HfZrO4 (space group P2_1/c) by rev-vdW-DF2 -> energy difference ΔE with respect to the Pc phase 47.76 meV per atom